Computed values

According to DFT-PBEsol, a Bi_Pb center (site 2 of 2) in monoclinic CdPb4Te5 (#12) (1 of 12 replaced) has an average distance from the impurity site to the 6 nearest atoms of 3.155 Å and a relative variation of the volume per atom of 0.058 %.
According to DFT-r2SCAN, Co substituting for Ta (6-fold site) in TaN (P-62m) (1 in 18) (remark: doubtful: a label or description may not fit the structure that was computed) has an average distance from the impurity site to the 6 nearest atoms of 2.206 Å.
At the DFT-r2SCAN level, an Y_La center (6-fold site) in rhombohedral La4O12Ti3 (#148) (1 of 12 replaced) (remark: doubtful: a label or description may not fit the structure that was computed) shows an average distance from the impurity site to the 6 nearest atoms of 2.335 Å.
According to r²SCAN+D3(BJ), a W_V center in monoclinic NbS5V (#11) (1 of 4 replaced) (remark: doubtful: the cells may be in different spin or electronic states, so their differences needn't come from the stated change) has an average distance from the impurity site to the 6 nearest atoms of 2.433 Å and a relative variation of the volume per atom of 1.260 %.
At the DFT-PBEsol level, a Fe_Ru center in rhombohedral F6NaRu (#148) (1 of 4 replaced) shows an average distance from the impurity site to the 6 nearest atoms of 1.756 Å and a relative variation of the volume per atom of -3.170 %.
According to DFT-r2SCAN, a P_N center in hexagonal CCrMo2N2 (#187) (1 of 8 replaced) has an average distance from the impurity site to the 6 nearest atoms of 2.284 Å.
At the DFT-PBEsol level, a Cu_Sn center in triclinic Ge5SeSnTe5 (#1) (1 of 4 replaced) (remark: doubtful: the cells may differ in a second way, such as a distortion that only some of them made, so their differences needn't come from the stated change) shows an average distance from the impurity site to the 6 nearest atoms of 2.888 Å.
According to DFT-PBEsol, In substituting for Zn in Ag2ZnF5 (Cc) (1 in 4) has an average distance from the impurity site to the 6 nearest atoms of 2.087 Å and a relative variation of the volume per atom of 2.452 %.
At the DFT-r2SCAN level, a Ga_Sn center in a sheet of Se4SnZr (Ga doping level: 16.7%) (remark: doubtful: the result may have an error that comes from the set-up or the analysis) shows an average distance from the impurity site to the 6 nearest atoms of 2.717 Å.
According to DFT-r2SCAN, a Hf_In center in delafossite AgInO2 (#166) (1 of 7 replaced) (remark: doubtful) has an average distance from the impurity site to the 6 nearest atoms of 2.105 Å.
According to DFT-r2SCAN, a Cr_Re center in cubic F6NaRe (#225) (1 of 4 replaced) (remark: doubtful: the run may have ended in a false, metastable or unconverged electronic or spin state) has an average distance from the impurity site to the 6 nearest atoms of 1.813 Å.
At the r²SCAN+D3(BJ) level, a Nb_Te center (6-fold site) in beta-As2Te3 (1 of 21 replaced) shows an average distance from the impurity site to the 6 nearest atoms of 2.747 Å.